Calculated properties

Pb(Bi) in SrBi2Al2O7 [No. 155] (1 in 8) was studied in GGA-PBEsol, where its total spin magnetic moment of the cell equals 1 μ_B and its maximum site-projected spin moment equals 0.168 μ_B.
Sn(Se) (site 1 of 2) in epsilon-InSe [No. 187] (1 in 16) was studied in r2SCAN+D3(BJ) (remark: doubtful: the moment doesn't fit the electron count, so bands are partly filled on this k-mesh), where its total spin magnetic moment of the cell equals 1.778 μ_B and its maximum site-projected spin moment equals 0.438 μ_B.
Within LDA, Nb substituting for Al in wurtzite AlN [P63mc] (1 in 24) is found to have a total spin magnetic moment of the cell of 1.998 μ_B.
Within HSE, Si(C) (next to 3 Cr and 3 Hf) in Hf3CrAl2C2 [No. 156] (1 in 8) is found to have a total spin magnetic moment of the cell of 9.537 μ_B and a maximum site-projected spin moment of 2.867 μ_B.
Within mBJ, Ge(Al) (site 2 of 4) in ordered AlTe0.5Se0.5 [No. 156] (1 in 16) (remark: doubtful: the moment doesn't fit the electron count, so bands are partly filled on this k-mesh) is found to have a total spin magnetic moment of the cell of 0.556 μ_B and a maximum site-projected spin moment of 0.130 μ_B.
Neutral Vac(Cd) (site 2 of 4) in MgCd2S3 [No. 8] (36-atom cell) was studied in SOGGA (remark: doubtful: the moment doesn't fit the electron count, so bands are partly filled on this k-mesh), where its total spin magnetic moment of the cell equals 1.334 μ_B and its maximum site-projected spin moment equals 0.168 μ_B.
Neutral Al(P) (site 3 of 7) in In4Ga2AlP7 [No. 8] (42-atom cell) was studied in MS1 (remark: doubtful: the moment doesn't fit the electron count, so bands are partly filled on this k-mesh), where its total spin magnetic moment of the cell equals 1.014 μ_B and its maximum site-projected spin moment equals 0.090 μ_B.
Zn(Bi) in MgBi2O6 [No. 136] (1 in 8) was studied in vdW-DF (remark: doubtful: the moment doesn't fit the electron count, so bands are partly filled on this k-mesh), where its total spin magnetic moment of the cell equals 2.895 μ_B and its maximum site-projected spin moment equals 0.385 μ_B.